First-principles data

formula	symmetry	theory	remark	conduction-band effective mass [m_0]
Pb4H6Cl10Si4	P-1	HLE17	doubtful	2.54